Calculated properties

Q: What does DFT (PBEsol) give for a Pt_Cu× center (next to 3 Cu and 5 Pt) in Y₂Pt₅Cu₅ (Pmmm) (24 atoms per supercell, pure elements as reference)?
A: The defect formation energy is -0.26 eV.

Q: What does MS1 give for a sheet of InCrS3 (Cmc21) (2 layers)?
A: The maximum local spin moment is 2.966 μB.

Task: estimate the TASK result for a two-dimensional (2D) nanosheet of Bi₂Se₂Te (R3m) (1 monolayer) (remark: doubtful).
Answer: EA 3.87 eV

Task: estimate the DFT (r2SCAN) result for Sc₂Ta₃C₄ (C2/m).
Answer: unit cell dimension a 10.53 angstrom, b 3.164 angstrom and unit cell dimension c 7.884 angstrom